| compound | space group | method | remark | alloy formation enthalpy from the Pm parent compounds In5Al3As2Sb6 and In5Al3P2Sb6 [meV per atom] |
|---|---|---|---|---|
| In5Al3AsPSb6 | Pm | r²SCAN | doubtful: it includes the strain energy of another functional's geometry | 1.776 |